compound, symmetry, method, result
SrCa3Ag, Cm, r²SCAN, 46 component of the elastic stiffness tensor in Voigt notation -0.5 GPa
Mn2AuSe4, Fd-3m, r²SCAN, 11 component of the elastic stiffness tensor in Voigt notation 81.0 GPa; 12 component of the elastic stiffness tensor in Voigt notation 66.1 GPa; 44 component of the elastic stiffness tensor in Voigt notation 23.1 GPa
FeTa2Se4, C2/m, r²SCAN, 44 component of the elastic stiffness tensor in Voigt notation 72.1 GPa; 55 component of the elastic stiffness tensor in Voigt notation 42.5 GPa; 66 component of the elastic stiffness tensor in Voigt notation 28.9 GPa; 15 component of the elastic stiffness tensor in Voigt notation -11.7 GPa; 25 component of the elastic stiffness tensor in Voigt notation 12.7 GPa; 35 component of the elastic stiffness tensor in Voigt notation -4.2 GPa
YAu6In, C2/m, r²SCAN, 44 component of the elastic stiffness tensor in Voigt notation 21.6 GPa; 55 component of the elastic stiffness tensor in Voigt notation 17.5 GPa; 66 component of the elastic stiffness tensor in Voigt notation 18.8 GPa; 15 component of the elastic stiffness tensor in Voigt notation -13.7 GPa; 25 component of the elastic stiffness tensor in Voigt notation 3.1 GPa; 35 component of the elastic stiffness tensor in Voigt notation 11.5 GPa
Ag8ZnGa2, C2/m, r²SCAN, 46 component of the elastic stiffness tensor in Voigt notation -3.9 GPa
Mg14ZnCoO16, Pmmm, r²SCAN+U, 11 component of the elastic stiffness tensor in Voigt notation 307 GPa; 12 component of the elastic stiffness tensor in Voigt notation 101 GPa; 13 component of the elastic stiffness tensor in Voigt notation 102 GPa; 22 component of the elastic stiffness tensor in Voigt notation 306 GPa; 23 component of the elastic stiffness tensor in Voigt notation 103 GPa; 33 component of the elastic stiffness tensor in Voigt notation 305 GPa
Ba(PF6)2, P1, r²SCAN+rVV10, 44 component of the elastic stiffness tensor in Voigt notation 8.1 GPa; 55 component of the elastic stiffness tensor in Voigt notation 7.1 GPa; 66 component of the elastic stiffness tensor in Voigt notation 9.6 GPa; 14 component of the elastic stiffness tensor in Voigt notation 1.5 GPa; 15 component of the elastic stiffness tensor in Voigt notation -1.6 GPa; 16 component of the elastic stiffness tensor in Voigt notation -0.4 GPa
monoclinic Ba2BiTaO6, -, r²SCAN, 11 component of the elastic stiffness tensor in Voigt notation 227 GPa; 12 component of the elastic stiffness tensor in Voigt notation 76.1 GPa; 13 component of the elastic stiffness tensor in Voigt notation 101 GPa; 22 component of the elastic stiffness tensor in Voigt notation 213 GPa; 23 component of the elastic stiffness tensor in Voigt notation 111 GPa; 33 component of the elastic stiffness tensor in Voigt notation 218 GPa
YGe2, Cmmm, r²SCAN, 11 component of the elastic stiffness tensor in Voigt notation 127 GPa; 12 component of the elastic stiffness tensor in Voigt notation 62.4 GPa; 13 component of the elastic stiffness tensor in Voigt notation 48.6 GPa; 22 component of the elastic stiffness tensor in Voigt notation 97.6 GPa; 23 component of the elastic stiffness tensor in Voigt notation 44.2 GPa; 33 component of the elastic stiffness tensor in Voigt notation 157 GPa
Sc6Ru5In, Immm, r²SCAN, 11 component of the elastic stiffness tensor in Voigt notation 216 GPa; 12 component of the elastic stiffness tensor in Voigt notation 91.1 GPa; 13 component of the elastic stiffness tensor in Voigt notation 104 GPa; 22 component of the elastic stiffness tensor in Voigt notation 219 GPa; 23 component of the elastic stiffness tensor in Voigt notation 94.5 GPa; 33 component of the elastic stiffness tensor in Voigt notation 219 GPa
V2O3(OH)2, C2/m, r²SCAN+U+rVV10, 44 component of the elastic stiffness tensor in Voigt notation 12.3 GPa; 55 component of the elastic stiffness tensor in Voigt notation 24.5 GPa; 66 component of the elastic stiffness tensor in Voigt notation 59.9 GPa; 15 component of the elastic stiffness tensor in Voigt notation -19.3 GPa; 25 component of the elastic stiffness tensor in Voigt notation -9.6 GPa; 35 component of the elastic stiffness tensor in Voigt notation -37.2 GPa
InRh4Te8, F-43m, r²SCAN+rVV10, 11 component of the elastic stiffness tensor in Voigt notation 68.2 GPa; 12 component of the elastic stiffness tensor in Voigt notation 48.0 GPa; 44 component of the elastic stiffness tensor in Voigt notation 11.0 GPa